Calculated properties

| Formula | System | Method | Remark | Segregation energy from a substitutional site in bulk CuAl2 (negative if bound) [eV] |
|---|---|---|---|---|
| Cl on the Cu site at the metastable symmetric Σ5 [001] tilt boundary with (310) boundary plane in θ-CuAl2 | segregation site: most open Cu, boundary area per solute atom = 0.91 nm² | r²SCAN | not checked against measurements; a lower structure may exist; the solute relaxes over 1 Å off that site | -1.83 |